We ran r2SCAN+D4 on LiP (P3221, No. 154) (gap: HSE06, wavelength: 589, thickness: 500) and found that its computed Kane energy EP of the lowest direct interband transition is 1.22 eV.

When MgIn2Te4 (I-4, No. 82) is calculated with r2SCAN+rVV10, the computed Kane energy EP of the lowest direct interband transition is 6.98 eV and the computed absorption onset relative to the band gap is 0.05 eV.

When InOBr (Pmmn) is calculated with r2SCAN+rVV10, the computed Kane energy EP of the lowest direct interband transition is 2.36 eV and the computed absorption onset relative to the band gap is 0.27 eV.

We ran r2SCAN meta-GGA on BaCuSbTe3 (Pmn21, No. 31) and found that its computed Kane energy EP of the lowest direct interband transition is 0.00 eV.

When zircon-type TaBO4 is calculated with r2SCAN meta-GGA, the computed Kane energy EP of the lowest direct interband transition is 0.08 eV.

When Rb4Au3H (Im-3m, No. 229) is calculated with r2SCAN+rVV10, the computed Kane energy EP of the lowest direct interband transition is 0.85 eV and the computed absorption onset relative to the band gap is 1.11 eV.

When CdSiSe2S (C2/m, No. 12) is calculated with r2SCAN meta-GGA, the computed Kane energy EP of the lowest direct interband transition is 0.00 eV.

We ran r2SCAN meta-GGA on CrVO4-type InVO4 and found that its computed Kane energy EP of the lowest direct interband transition is 0.00 eV.

We ran r2SCAN meta-GGA on Ba3Zn2As2O2 (C2/m, No. 12) and found that its computed Kane energy EP of the lowest direct interband transition is 0.00 eV and its computed absorption onset relative to the band gap is 0.26 eV.

We ran r2SCAN+rVV10 on GeTe (Cmc21, No. 36) and found that its computed Kane energy EP of the lowest direct interband transition is 6.42 eV.

We ran r2SCAN+rVV10 on Cd2P2Se6 (R-3, No. 148) and found that its computed Kane energy EP of the lowest direct interband transition is 0.00 eV and its computed absorption onset relative to the band gap is 0.66 eV.

We ran r2SCAN+rVV10 on LiYSe2 (R3m, No. 160) and found that its computed Kane energy EP of the lowest direct interband transition is 0.00 eV.

When stibiocolumbite (NbSbO4) is calculated with r2SCAN meta-GGA, the computed Kane energy EP of the lowest direct interband transition is 0.04 eV.

We ran r2SCAN meta-GGA on BaNb2O4 (Pbcm, No. 57) (gap: HSE06, wavelength: 589, thickness: 500) and found that its computed Kane energy EP of the lowest direct interband transition is 0.52 eV.

We ran r2SCAN+rVV10 on InOI (Pmmn, No. 59) and found that its computed Kane energy EP of the lowest direct interband transition is 0.78 eV.

We ran r2SCAN+rVV10 on CsTaS3 (P63mc) and found that its computed Kane energy EP of the lowest direct interband transition is 0.00 eV.

When CsAu3Se2 (P-3m1, No. 164) is calculated with r2SCAN+rVV10, the computed Kane energy EP of the lowest direct interband transition is 3.66 eV.

When LaOBr3 (Cmc21, No. 36) is calculated with r2SCAN+rVV10, the computed Kane energy EP of the lowest direct interband transition is 0.00 eV.

We ran r2SCAN+rVV10 on YInP2 (P3m1, No. 156) (gap: HSE06, wavelength: 589, thickness: 500) and found that its computed Kane energy EP of the lowest direct interband transition is 4.67 eV.

We ran r2SCAN meta-GGA on CsAsF6 (R-3, No. 148) (gap: HSE06, wavelength: 150, thickness: 500) and found that its computed Kane energy EP of the lowest direct interband transition is 0.00 eV.

When BaYCuS3 (Cmcm, No. 63) is calculated with r2SCAN meta-GGA, the computed Kane energy EP of the lowest direct interband transition is 0.01 eV.

We ran r2SCAN+rVV10 on BaCu2S2 (Pnma, No. 62) and found that its computed Kane energy EP of the lowest direct interband transition is 0.00 eV.

We ran r2SCAN meta-GGA on K2Cd(SeO3)2 (R-3m, No. 166) and found that its computed Kane energy EP of the lowest direct interband transition is 0.40 eV.

We ran r2SCAN+rVV10 on CsK4LiSb2 (P63/mmc) and found that its computed Kane energy EP of the lowest direct interband transition is 0.00 eV.